Q: What does HSE06 give for a substitutional carbon impurity at the oxygen site adjacent to a substitutional tantalum impurity at the hafnium site in polar orthorhombic HfO₂ (Pca2₁, orthorhombic) (in its lowest form at each charge) (remark: not checked against measurements)?
A: The lowest of the three principal elastic dipole components, charge -3, Fermi level pinned to the VBM (positive = lattice dilation) is 8.0 eV, the intermediate principal double-force moment of the defect (elastic dipole, positive = expansive), charge -3, Fermi level at the top of the valence band is 11.7 eV and the largest principal value of the elastic dipole tensor in charge state -3 with the Fermi level at the VBM (positive for lattice expansion) is 24.2 eV.

Task: estimate the HSE06 result for near-interface Si dangling bond (back-bonds: 2 Si, 1 O) + H, Hf₀.₅Zr₀.₅O₂/SiO₂/Si(001) (0.6 Å into the Si from interface 1, the upper (001) face of Si against SiO2) (remark: one site in one model; shallow levels aren't counted; a lower structure may be missing).
Answer: q for all EF within the Si band gap 0.00 e

Task: estimate the harmonic transition-state theory on RPBE//rev-vdW-DF2 result for the reaction Ni(CO)4* → Ni(CO)3* + CO* on Si-terminated NiSi2(111) precovered with 5.2 H per nm² (1.15 nm² cell) (remark: an adsorbed state may be short-lived; may be too fast, as any rise to the separated fragments isn't counted; the reactant is unbound in this method, so this means little).
Answer: log₁₀ of the forward rate constant kf (s⁻¹) at 200 °C 1.8, log₁₀ of the forward rate constant kf (s⁻¹) at 300 °C 3.5 and log₁₀ of the forward rate constant kf (s⁻¹) at 400 °C 4.7

Task: estimate the r2SCAN result for a Ga atom (with a share of the trapped electrons; neighbours O at 1.90, 1.92 and 1.93 Å; nearest metal Ga at 2.42 Å; 1.61 Å from the defect) at an O vacancy with one H 3.6 Å away (charge -1; as H on metal; the missing O was bonded to 2 Ga and 1 Zn; the metals nearest to the vacant site are Ga at 1.5 Å, Ga at 1.6 Å, Zn at 2.1 Å, Ga at 3.2 Å and Ga at 3.2 Å) in amorphous gallium-zinc oxide (2:1 Ga:Zn) (remark: a learned potential made the glass; metals trap two of the electrons; includes a lasting rearrangement of the glass).
Answer: change in s-orbital occupation in the atomic sphere relative to the same atom in the defect-free structure 0.10